Pt2Ag3, (110)-oriented slab, thickness ≈ 9 Å, indexed as {210} in the underlying cubic cell, Li substituted for the outermost Ag | HSE06 | WF 4.15 eV
Ti2CoGa (P4/mmm), (110) surface, 3.9 Å film | HSE06 | WF 4.19 eV
MgCu5 (R32), (10-10) surface, 3.9 Å film | HSE06 | WF 3.85 eV
YZnNiGe2(100) slab (No. 119), 6.0 Å slab | HISS | WF 4.21 eV
Sc4CP2 (Pbam), (010) surface, 10.3 Å film | HSE06 | WF 2.67 eV
Hf2AlSi2(100) slab (No. 71), 5.7 Å slab | LDA | WF 4.55 eV
ScRh4Ga3(10-10) slab (No. 166), 3.7 Å slab | r²SCAN | WF 4.35 eV
MgScGa (P-62m), (10-10) surface, 12.0 Å film | LDA | WF 3.54 eV
ordered Hf0.25Zr0.75N(110) slab (No. 123), 11.4 Å slab | r²SCAN | WF 2.11 eV
InGaTe(11-20) slab (No. 156), 8.3 Å slab | LDA | WF 4.10 eV
Fe2Ni3Cu(110) slab (No. 123), 3.5 Å slab | r²SCAN | WF 4.66 eV
Fe2PtPd(110) slab (No. 123), 9.5 Å slab | GAM | WF 4.44 eV
V3W3Mo(100) slab (No. 2), 9.2 Å slab | r²SCAN | WF 4.11 eV
ordered PtS1.5Se0.5, Rh_Pt (site 3 of 3) in a sheet, substitution level 1/12 | GGA-PBEsol | WF 6.02 eV
Nb2CSb(11-20) slab (No. 166), 9.8 Å slab | r2SCAN+SOC | WF 4.03 eV
Zr6C2N, (101)-oriented slab, film thickness ca. 10 Å, Miller indices {301} in the underlying tetragonal lattice, Ge substitution at the outermost C positions | HSE06 (remark: doubtful: this k-mesh is coarse for a metal) | WF 4.80 eV
LaCuAuGe2(100) slab (No. 119), 4.3 Å slab | GGA-PBEsol | WF 4.12 eV
HfCoGe(001) slab (No. 62), 7.1 Å slab | vdW-DF-C09 | WF 3.56 eV
Hf4VS8Se2 (No. 8), nanosheet, 1-layer slab | rVV10 (remark: doubtful: the reference from which the result counts may be unsound) | WF 5.98 eV
Sc2Ni6Si (P-3m1), (0001) surface, 10.6 Å film | SG4 | WF 4.51 eV
MgZr2Ti(110) slab (No. 123), 4.3 Å slab | HISS | WF 3.53 eV
MgYAlGe2(11-20) slab (No. 156), 6.4 Å slab | GGA-PBEsol | WF 4.26 eV
Ba4Zn2In(10-11) slab (No. 166), 9.8 Å slab | MS-PBEl | WF 2.05 eV
Ca2Au2Al, (100)-oriented slab, film thickness ~15 Å, plane indexed on the ordered lattice, Cu replacing the outermost Au atoms | r²SCAN | WF 2.60 eV
ScAuAg, (100)-oriented slab, around 9 angstroms thick, outermost silver swapped out for palladium | mTASK | WF 3.10 eV
PbS (P63/mmc), (11-20) surface, 6.1 Å film | r²SCAN | WF 4.43 eV; vs measured: PbS (Fm-3m): work function = 4.8 eV
ScZr3In3, (0001)-oriented slab, roughly 12 angstroms thick, using the ordered phase's crystallographic axes | HSE06 | WF 3.90 eV
Sc4O (Cmce), (110) surface, 8.4 Å film | EV93 | WF 2.60 eV
GdPd2Si(100) slab (No. 62), 11.0 Å slab | GGA-PBEsol | WF 4.51 eV
VCu2(10-10) slab (No. 191), 7.2 Å slab | r2SCAN+rVV10 | WF 5.12 eV
ScAgCuIn(110) slab (No. 216), 11.5 Å slab | HSE06 | WF 4.14 eV
Co3Cu4(11-20) slab (No. 160), 6.2 Å slab | r²SCAN | WF 4.40 eV